We ran r²SCAN+rVV10 on triclinic disilver dimolybdate ((100) in-plane biaxial strain of +2%) (remark: doubtful) and found that its harmonic mean of the directional hole effective masses is 2.028 m0. We ran PBEsol on CaBi2O6 (P-31m) (remark: doubtful) and found that its harmonic mean of the directional hole effective masses is 3.534 m0. We ran MS0 on MoKBr6 (R-3m, No. 166) and found that its harmonic mean of the directional hole effective masses is 8.188 m0 and its maximum local spin moment is 0.930 μB. We ran r²SCAN+D3(BJ) on PbCd5S3Se3 (P3m1, No. 156) (constrained to the Cd5HgS3Se3 lattice) and found that its harmonic mean of the directional hole effective masses is 1.788 m0. We ran PBEsol on Rb2GeCl4 (C2/m, No. 12) and found that its harmonic mean of the directional hole effective masses is 1.748 m0. When Ca2AgBiTe4 (P2/m) is calculated with optPBE-vdW, the harmonic mean of the directional hole effective masses is 0.312 m0. We ran PBEsol on Sr2ZrSnO6 (P21/c) (remark: doubtful) and found that its harmonic mean of the directional hole effective masses is 2.432 m0. When LiNaGe2Cl6 (R3, No. 146) is calculated with PBEsol (remark: doubtful), the harmonic mean of the directional hole effective masses is 0.868 m0. We ran SCAN on KTlPb2Br6 (R3) and found that its harmonic mean of the directional hole effective masses is 0.408 m0. We ran optB88-vdW on SnCdCs2TeSe3 (Cm, No. 8) and found that its harmonic mean of the directional hole effective masses is 0.604 m0. We ran r2SCAN on Ti2Ba3O7 (Imm2, No. 44) (remark: doubtful) and found that its harmonic mean of the directional hole effective masses is 6.229 m0. We ran PBEsol on LaSn2BiO6 (R-3) (+1.5% uniaxial strain along [11-20]) (remark: doubtful) and found that its harmonic mean of the directional hole effective masses is 1.704 m0. We ran PBEsol on CsPbIBr2 (Cmc21) (remark: doubtful) and found that its harmonic mean of the directional hole effective masses is 0.716 m0. We ran TASK on CdHgMg2Se4 (P3m1, No. 156) and found that its harmonic mean of the directional hole effective masses is 0.421 m0. We ran mBJ on TlI-type stannous sulfide ((010) biaxial strain, ε_∥ = +2%, ε_⊥ = 0) and found that its harmonic mean of the directional hole effective masses is 0.192 m0. Experimentally, unstrained SnS (orthorhombic, Pnma) has a hole mass of 0.95 m_e (density-of-states). We ran PBEsol on LiYBaSe3 (Cmcm, No. 63) and found that its harmonic mean of the directional hole effective masses is 0.482 m0. We ran r²SCAN+D3(BJ) on C8H8BrNSe2 (P21, No. 4) (remark: doubtful) and found that its harmonic mean of the directional hole effective masses is 4.541 m0. When B6As5Sb (Pm, No. 6) ((100) in-plane biaxial strain of -3%) is calculated with TASK, the harmonic mean of the directional hole effective masses is 0.197 m0. When AuIn3O6 (P-1, No. 2) (under 2 GPa) is calculated with BLYP+D3(BJ), the harmonic mean of the directional hole effective masses is 1.234 m0. When NiAs-type magnesium telluride (P63/mmc, No. 194) is calculated with LDA, the harmonic mean of the directional hole effective masses is 0.283 m0. We ran mBJ on BiSrCs (P4/nmm, No. 129) (under 2 GPa) (remark: doubtful) and found that its harmonic mean of the directional hole effective masses is 0.973 m0. We ran MVS on CsClF6 (R-3, No. 148) (remark: doubtful) and found that its harmonic mean of the directional hole effective masses is 5.211 m0. We ran LAK on lead sulphite (P21/m, No. 11) (+3.6% [010]/[100] shear strain) and found that its harmonic mean of the directional hole effective masses is 2.695 m0, its elastic strain energy is 1.806 meV/atom and its shear stress σ_s is 1.077 GPa. When La2Ba2O5 (P21/c, No. 14) is calculated with PBEsol (remark: doubtful), the harmonic mean of the directional hole effective masses is 2.765 m0. When K2Ge2F4ICl (Pm) is calculated with HSE06 (remark: doubtful), the harmonic mean of the directional hole effective masses is 1.463 m0. We ran MS-PBEl on C7H10O5 (P21) (remark: doubtful) and found that its harmonic mean of the directional hole effective masses is 8.426 m0. When oxygen (C2/m, No. 12) (under 3 GPa) is calculated with rev-vdW-DF2 (remark: doubtful), the harmonic mean of the directional hole effective masses is 1.355 m0. We ran rev-vdW-DF2 on ordered InSe0.5S0.5 (P-6m2, No. 187) ((0001) in-plane biaxial strain of +1%) (remark: doubtful: the gap is so narrow that the bands may be inverted) and found that its harmonic mean of the directional hole effective masses is 0.097 m0. We ran HSE06 on monoclinic calcium dicarbide-III (remark: doubtful) and found that its harmonic mean of the directional hole effective masses is 2.568 m0. When HfPbN2O8 (P-3, No. 147) is calculated with PBEsol (remark: doubtful), the harmonic mean of the directional hole effective masses is 2.024 m0. We ran PBEsol on AlAgGeS4 (I-4, No. 82) (+2% uniaxial deformation along [001], cell otherwise fixed) and found that its harmonic mean of the directional hole effective masses is 1.293 m0, its median of the energy distribution of optical transitions is 5.447 eV, its elastic strain energy is 1.356 meV/atom and its longitudinal stress in uniaxial tension (+) or compression (−) is 1.164 GPa. We ran TASK on cadmium metastannate (R-3c, No. 167) and found that its harmonic mean of the directional hole effective masses is 1.703 m0.